Within BEEF-vdW on rev-vdW-DF2 geometries, an ordered monolayer of the carboxylic acid C12H22O2 (R-COOH → RCOO* + ½ H2, R = undec-10-enyl) on clean RuAl(110) (1-molecule cell, 3.99 molecules/nm²) (remark: this kind of calculation missed its lab check; r2SCAN+rVV10's magnetism here may be an artefact; such changes were mostly too negative) is found to have a change in work function on coating of -1.05 eV.
Within rev-vdW-DF2, an ordered monolayer of the alcohol C18H38O (R-OH → RO* + H*, R = octadecyl, H* on a surface anion) on bare AlN(10-10) (3.24 molecules per nm², 1 per cell) (remark: this kind of calculation missed its lab check; such changes were mostly too negative) is found to have a change in work function on coating (the step in the vacuum level, with no band bending) of -0.07 eV.
An ordered monolayer of the phosphonic acid C12H24F3O3P (R-PO(OH)2 → RPO3H* + ½ H2, R = 12,12,12-trifluorododecyl) on bare Ni(111) substrate (1-molecule cell, 3.85 molecules/nm²) was studied in BEEF-vdW on rev-vdW-DF2 geometries (remark: this kind of calculation missed its lab check; such changes were mostly too negative), where its change in work function on coating equals 0.44 eV.
Within BEEF-vdW on rev-vdW-DF2 geometries, an ordered monolayer of the amine C4H11N (R-NH2 → RNH2*, R = butyl) on bare CoSi2(111), ending in a Si-Co-Si trilayer (2-molecule cell, 3.28 molecules/nm²) (remark: this kind of calculation missed its lab check; such changes were mostly too negative; not every molecule is bonded to the surface) is found to have a change in work function on coating of -2.14 eV.
Within r²SCAN+rVV10 on rev-vdW-DF2 geometries, an ordered monolayer of the thiol C11H22S (R-SH → RS* + ½ H2, R = undec-10-enyl) on bare Ir(111) substrate (1-molecule cell, 3.93 molecules/nm²) (remark: this kind of calculation missed its lab check; such changes were mostly too negative) is found to have a change in work function on coating of -1.67 eV.
Within BEEF-vdW on rev-vdW-DF2 geometries, an ordered monolayer of the phosphonic acid C11H26NO3P (R-PO(OH)2 → RPO3H* + ½ H2, R = 11-aminoundecyl) on bare Rh(111) substrate (1-molecule cell, 3.22 molecules/nm²) (remark: this kind of calculation missed its lab check; such changes were mostly too negative) is found to have a change in work function on coating of -1.78 eV.
Within optB88-vdW on rev-vdW-DF2 geometries, an ordered monolayer of the carboxylic acid C7H6O2 (R-COOH → RCOO* + H*, R = phenyl, H* on a surface anion) on uncovered (110) surface of GeO2 with the rutile structure (3-molecule cell, 4.2 molecules/nm²) (remark: this kind of calculation missed its lab check; sensitive to the slab's thickness; such changes were mostly too negative) is found to have a change in work function on coating (the step in the vacuum level, with no band bending) of -2.82 eV.
An ordered monolayer of the thiol C12H23F3S (R-SH → RS* + ½ H2, R = 12,12,12-trifluorododecyl) on bare Ag(111) substrate (2-molecule cell, 3.97 molecules/nm²) was studied in BEEF-vdW on rev-vdW-DF2 geometries (remark: this kind of calculation missed its lab check; without the metal adatoms that real thiolates bind; such changes were mostly too negative), where its change in work function on coating equals 0.63 eV.
An ordered monolayer of the carboxylic acid C12H22O2 (R-COOH → RCOO* + H*, R = undec-10-enyl, H* on a surface anion) on pristine anatase TiO2(101) (2-molecule cell, 3.45 molecules/nm²) was studied in r²SCAN+rVV10 on rev-vdW-DF2 geometries (remark: this kind of calculation missed its lab check; such changes were mostly too negative), where its change in work function on coating (the step in the vacuum level, with no band bending) equals -0.96 eV.
An ordered monolayer of the carboxylic acid C13H26O2 (R-COOH → RCOO* + H*, R = dodecyl, H* on a surface anion) on uncovered (110) surface of SnO2 with the rutile structure (2-molecule cell, 3.11 molecules/nm²) was studied in r²SCAN+rVV10 on rev-vdW-DF2 geometries (remark: this kind of calculation missed its lab check; sensitive to the slab's thickness; such changes were mostly too negative), where its change in work function on coating (the step in the vacuum level, with no band bending) equals -1.79 eV.
Within r²SCAN+rVV10 on rev-vdW-DF2 geometries, an ordered monolayer of the carboxylic acid C12H24O2 (R-COOH → RCOO* + H*, R = undecyl, H* on a surface anion) on uncovered (10-10) surface of hexagonal wurtzite-type ZnO (3-molecule cell, 4.47 molecules/nm²) (remark: this kind of calculation missed its lab check; such changes were mostly too negative) is found to have a change in work function on coating (the step in the vacuum level, with no band bending) of -0.52 eV.
An ordered monolayer of the carboxylic acid C7H6O2 (R-COOH → RCOO* + ½ H2, R = phenyl) on bare Ta(110) substrate (2-molecule cell, 3.72 molecules/nm²) was studied in r²SCAN+rVV10 on rev-vdW-DF2 geometries (remark: this kind of calculation missed its lab check; such changes were mostly too negative; a carboxylate has bent over, and binds through its carbon too), where its change in work function on coating equals -1.44 eV.